trigonal Sc<sub>2</sub>O<sub>2</sub>Se (P-3m1) was studied in r2SCAN+rVV10, where its bulk modulus B equals 141 GPa. D019 PtCo<sub>3</sub> (P6<sub>3</sub>/mmc) was studied in r²SCAN, where its bulk modulus B equals 229 GPa.